Computed values

Sn6TiV6 in P6/mmm, 119Sn Mössbauer resonance by DFT-r2SCAN -> mean IS (vs. CaSnO3 or SnO2) 1.79 mm/s